compound; symmetry; case; functional; remark; E_form [eV]
In3Al3N4P2; P3m1; neutral In-on-Al antisite (next to 3 N and 1 P), 36-atom cell, from the pure elements; rSCAN; doubtful: it includes the strain energy of another functional's geometry; 0.84
CuAlCr4S8; #216; neutral interstitial C atom (C_{i}), 28-atom supercell, referenced to the pure elements; vdW-DF; doubtful: it includes the strain energy of another functional's geometry; 3.96
Si2GeSn; R3m; neutral Ge interstitial, 52-atom cell, from the pure elements; PET-OMat-S (machine-learned potential); -; 2.48
RuPdSi4; #166; neutral Ru vacancy (V_{Ru}), 24-atom supercell, referenced to the pure elements; r²SCAN; doubtful: it includes the strain energy of another functional's geometry; 1.69
Hg2Zn2S3Se; P3m1; neutral S vacancy (next to 1 Hg and 3 Zn), 32-atom cell, from the pure elements; LDA; doubtful: it includes the strain energy of another functional's geometry; 2.85
Mn2ZnTe3; P-3m1; neutral Zn vacancy, 24-atom cell, from the pure elements; GGA-PBE; doubtful: it includes the strain energy of another functional's geometry; -0.54
Na2Re2AsP; P4mm; neutral Re vacancy, under +3% of biaxial strain in the (001) plane, 24-atom cell, from the pure elements; PET-OMAD-S (machine-learned potential); -; 0.09
LiCrAsBr; P3m1; neutral Cr-on-Li antisite, 36-atom cell, from the pure elements; PET-OMat-S (machine-learned potential); -; 2.17
Na2MnCl4; #55; neutral Na vacancy (V_{Na}), 28-atom supercell, referenced to the pure elements; PET-OMat-S (machine-learned potential); -; 3.12
polar orthorhombic ZrO2; -; neutral interstitial H atom (H_{i}), 24-atom simulation cell, O-rich chemical potentials; GGA-PBEsol; -; 2.09
LuTlSe2; R-3m; neutral O interstitial, 28-atom cell, from the pure elements; optB88-vdW; doubtful: it includes the strain energy of another functional's geometry; -1.06
C; #227; neutral interstitial H atom (H_{i}), 54-atom supercell, referenced to the pure elements; GGA-PBE; doubtful: it includes the strain energy of another functional's geometry; 5.36
BaPbZr2O6; Amm2; neutral O vacancy (6-fold site), 30-atom cell, from the pure elements; SevenNet-0 (machine-learned potential); -; 5.47
AlGaO3; #155; neutral O vacancy (V_{O}) (site 2 of 2), 40-atom supercell, referenced to the pure elements; MACE-MPA-0 (machine-learned potential); -; 5.45
Si4C3Ge; Amm2; neutral Ge vacancy, 32-atom cell, from the pure elements; r²SCAN; -; -0.78
VMnB4; #47; neutral Mn vacancy (Vac_{Mn}), 24-atom supercell, referenced to the pure elements; GGA-PBE; -; 1.03
ordered In0.75Ga0.25Se; #156; neutral In on the Ga site (In_{Ga}) (site 2 of 2), 48-atom supercell, referenced to the pure elements; PBE+D3(BJ); -; 0.01
InAl5As6; #1; neutral interstitial Li atom (Li_{i}), 24-atom supercell, referenced to the pure elements; GGA-PBEsol; -; 0.26
CdInAlO4; Imma; neutral Al interstitial, 28-atom cell, from the pure elements; GGA-PBE; doubtful: it includes the strain energy of another functional's geometry; 1.45
Cd5S3Se2; Cm; neutral Se vacancy (site 2 of 2), 30-atom cell, from the pure elements; GGA-PBE; -; 2.62
TbYGa4; P6/mmm; neutral Y-on-Tb antisite, 24-atom cell, from the pure elements; GGA-PBEsol; -; -0.14
IrPt3Si4; Pm; neutral Ir vacancy, 32-atom cell, from the pure elements; GGA-PBE; -; 1.90
Sr2HfZrO6; C2/m; neutral Li interstitial, 30-atom cell, from the pure elements; GGA-PBEsol; -; 2.20
BiSb3SeTe5; Cm; neutral Sb vacancy (site 3 of 3), 30-atom cell, from the pure elements; PET-MAD-S 1.6+D3(BJ) (machine-learned potential); -; 1.45
ordered Sn0.5Ge0.25Si0.25; #156; neutral Ge on the Si site (Ge_{Si}) (next to 1 Ge and 3 Sn), 32-atom supercell, referenced to the pure elements; PET-OMat-S (machine-learned potential); -; -0.20
ordered Al0.75In0.25P0.5Sb0.5; #1; neutral P on the Sb site (P_{Sb}) (next to 4 Al), 32-atom supercell, referenced to the pure elements; GGA-PBE; -; -0.57
AuIn2; #225; neutral Au self-interstitial (Au_{i}), 24-atom simulation cell, In-rich chemical potentials; GGA-PBEsol; -; 1.51
chalcopyrite Ga0.5Al0.5P; -; neutral Ga on the Al site (Ga_{Al}), 32-atom supercell, referenced to the pure elements; LDA; doubtful: it includes the strain energy of another functional's geometry; 0.44
LiHS; #40; neutral Li self-interstitial (Li_{i}), 48-atom supercell, referenced to the pure elements; GGA-PBE; doubtful: it includes the strain energy of another functional's geometry; 0.99
LaYP2O8; #119; neutral P vacancy (V_{P}) (site 2 of 2), 36-atom supercell, referenced to the pure elements; GGA-PBEsol; -; 16.40
HfW5N6; #162; neutral interstitial H atom (H_{i}), 36-atom supercell, referenced to the pure elements; GGA-PBE; -; 1.82
TaWSi4; #65; neutral Ta on the Si site (Ta_{Si}) (next to 5 Si, 2 Ta and 3 W), 36-atom supercell, referenced to the pure elements; MACE-MPA-0 (machine-learned potential); -; 1.87